{"formula": "trigonal NiSrTeO6", "sg": "P312", "case": "neutral H interstitial (H_i), periodic cell with 27 atoms", "xc": "MGGAC", "total spin moment m_s of the cell [μ_B]": 0.979, "maximum local spin moment [μ_B]": 0.907}
{"formula": "rhombohedral ScLaB2O6", "sg": "R-3", "case": "Sr replacing La (Sr_La), sublattice concentration 1/4", "xc": "WC", "remark": "doubtful: the moment doesn't fit the electron count, so bands are partly filled on this k-mesh", "total spin moment m_s of the cell [μ_B]": 0.899, "maximum local spin moment [μ_B]": 0.043}
{"formula": "trigonal AlAgS2", "sg": "P3m1", "case": "Bi replacing S (Bi_S) (4-fold site), Bi doping level: 5.56%", "xc": "DFT-r2SCAN", "remark": "doubtful: the moment doesn't fit the electron count, so bands are partly filled on this k-mesh", "total spin moment m_s of the cell [μ_B]": 0.778, "maximum local spin moment [μ_B]": 0.171}
{"formula": "AlScO3 perovskite", "sg": "Pnma", "case": "Ta replacing Al (Ta_Al), sublattice concentration 1/8", "xc": "v2-sregTM", "total spin moment m_s of the cell [μ_B]": 1.997}
{"formula": "hexagonal ordered WSe1.5Te0.5", "sg": "P-6m2", "case": "neutral W-site vacancy (V_W) (site 3 of 3), periodic cell with 36 atoms", "xc": "M11", "remark": "doubtful: the moment doesn't fit the electron count, so bands are partly filled on this k-mesh", "total spin moment m_s of the cell [μ_B]": 1.778, "maximum local spin moment [μ_B]": 0.408}
{"formula": "polar orthorhombic ZrO2", "case": "Ca replacing Zr (Ca_Zr), Ca doping level: 25%", "xc": "rVV10", "total spin moment m_s of the cell [μ_B]": 2, "maximum local spin moment [μ_B]": 0.494}
{"formula": "rhombohedral Y8CGe3Te4", "sg": "R-3m", "case": "neutral Y self-interstitial (Y_i), periodic cell with 32 atoms", "xc": "DFT-PBEsol", "remark": "doubtful: the moment doesn't fit the electron count, so bands are partly filled on this k-mesh", "total spin moment m_s of the cell [μ_B]": 0.657, "maximum local spin moment [μ_B]": 0.093}
{"formula": "In5P2Sb3", "sg": "Cm", "case": "neutral Sb-on-In antisite (site 3 of 5), 40-atom cell", "xc": "mBEEF", "remark": "doubtful", "total spin moment m_s of the cell [μ_B]": 0.223, "maximum local spin moment [μ_B]": 0.040}
{"formula": "CsKCd2Sb2", "sg": "P-3m1", "case": "neutral Sb-on-Cd antisite, 24-atom cell", "xc": "DFT-HSE06", "remark": "doubtful", "total spin moment m_s of the cell [μ_B]": 0.498, "maximum local spin moment [μ_B]": 0.137}
{"formula": "Cs4In2SeCl9", "sg": "Cm", "case": "far pair", "xc": "TASK", "total spin moment m_s of the cell [μ_B]": 2, "maximum local spin moment [μ_B]": 0.586}
{"formula": "tetragonal NbCs2OCl5", "sg": "I4mm", "case": "Se replacing Cl (Se_Cl) (site 1 of 2), sublattice concentration 1/20", "xc": "rMS-RPBEl", "total spin moment m_s of the cell [μ_B]": 1.002, "maximum local spin moment [μ_B]": 0.506}
{"formula": "triclinic Fe3Li3Cs3AsS5", "sg": "P1", "case": "long dopant–dopant distance", "xc": "DFT-PBEsol", "remark": "doubtful: the cell isn't fully relaxed", "total spin moment m_s of the cell [μ_B]": 18.68, "maximum local spin moment [μ_B]": 3.056, "E(pair) − E(isolated defects) [eV]": 0.018}
{"formula": "monoclinic ZnLiRbO2", "sg": "C2/m", "case": "Au replacing Zn (Au_Zn), sublattice concentration 1/6", "xc": "DFT-PBEsol", "total spin moment m_s of the cell [μ_B]": 1, "maximum local spin moment [μ_B]": 0.276}
{"formula": "CaTi2O4-type Fe3O4", "case": "Si replacing Fe (Si_Fe) (site 1 of 2), sublattice concentration 1/18", "xc": "DFT-r2SCAN", "remark": "not the ground state", "total spin moment m_s of the cell [μ_B]": 78, "maximum local spin moment [μ_B]": 3.927}
{"formula": "beta-TeO3", "case": "Ti replacing Te (Ti_Te), sublattice concentration 1/8", "xc": "TASK", "total spin moment m_s of the cell [μ_B]": 2, "maximum local spin moment [μ_B]": 0.222}
{"formula": "orthorhombic Zn5CdO6", "sg": "C222", "case": "N replacing O (N_O) (next to 1 Cd and 3 Zn), sublattice concentration 1/12", "xc": "DFT (LDA)", "total spin moment m_s of the cell [μ_B]": 1}
{"formula": "tetragonal Bi2MnS4", "sg": "I4_1/amd", "case": "Cd replacing Bi (Cd_Bi), sublattice concentration 1/8", "xc": "PBEsol+SOC", "remark": "doubtful", "total spin moment m_s of the cell [μ_B]": 0.064, "maximum local spin moment [μ_B]": 3.883, "largest single-atom μ_orb (magnitude) [μ_B]": 0.011}
{"formula": "alpha-cristobalite GeO2", "sg": "P41212", "case": "Ir substituting for Ge, 1 in 8", "xc": "PBEsol+SOC", "remark": "doubtful: the moment doesn't fit the electron count, so bands are partly filled on this k-mesh", "total spin moment m_s of the cell [μ_B]": 2.722, "maximum local spin moment [μ_B]": 1.581, "largest single-atom μ_orb (magnitude) [μ_B]": 0.399}
{"formula": "CsRb3Cu2As2", "sg": "Pm", "case": "Sn substituting for As (9-fold site), 25% Sn", "xc": "DFT-PBEsol", "total spin moment m_s of the cell [μ_B]": 1, "maximum local spin moment [μ_B]": 0.128}
{"formula": "Li3RuO4", "sg": "P2/c", "case": "neutral Li vacancy (site 1 of 3), 32-atom cell", "xc": "DFT-PBEsol", "remark": "doubtful", "total spin moment m_s of the cell [μ_B]": 0.367, "maximum local spin moment [μ_B]": 1.354}
{"formula": "wurtzite CdSe", "sg": "P6_3mc", "case": "Pd replacing Cd (Pd_Cd), sublattice concentration 1/18", "xc": "DFT-HSE06", "total spin moment m_s of the cell [μ_B]": 2, "maximum local spin moment [μ_B]": 0.955}
{"formula": "orthorhombic ZrCaO3", "sg": "Pnma", "case": "Er replacing Ca (Er_Ca), sublattice concentration 1/8", "xc": "DFT-r2SCAN", "remark": "doubtful", "total spin moment m_s of the cell [μ_B]": 2.105, "maximum local spin moment [μ_B]": 2.609}
{"formula": "GaAl4N5", "sg": "I4/m", "case": "Pb substituting for Ga, 1 in 4", "xc": "DFT-r2SCAN", "total spin moment m_s of the cell [μ_B]": 1, "maximum local spin moment [μ_B]": 0.218}
{"formula": "Ca2Sb2O7", "sg": "Imma", "case": "Ir substituting for Sb (site 1 of 2), 1 in 8", "xc": "mBJ", "total spin moment m_s of the cell [μ_B]": 2, "maximum local spin moment [μ_B]": 1.321}